Crystal & Space group & Case & Method & Remark & Result \\
\hline
Na$_{2}$MnSnO$_{4}$ & P2/m & point defect Fe$_\text{Mn}$, 1 in 4 & HSE & - & density of states within about 0.4 eV of the Fermi level 0.004 states/eV per atom; net spin moment of the cell 19 μB; largest spin moment on one atom 4.422 μB \\
InAl$_{4}$As$_{3}$Sb$_{2}$ & C2 & point defect Si$_\text{Al}$ (next to 2 As and 2 Sb), 1 in 12 & GGA-PBEsol & - & calculated widest gap near the Fermi level 0.940 eV; calculated gap between filled and empty levels 0.000 eV \\
Ga8P3As2Sb3 & P3m1 & neutral Ga-on-Sb antisite (site 3 of 3), 48-atom cell, from the pure elements & PBEsol+D3 & doubtful: it includes the strain energy of another functional's geometry & formation energy 0.62 eV \\
BaMg$_{4}$In$_{8}$ & C2/m & neutral point defect H$_\text{i}$, 26-atom cell, from the pure elements & r²SCAN & - & formation energy 0.27 eV \\